With HISS, we obtain for a (112̄0)-oriented surface of rhombohedral NiAgCu₂ [R3m] (t_film = 7.9 Å) (remark: doubtful) a work function Φ of 4.2 eV.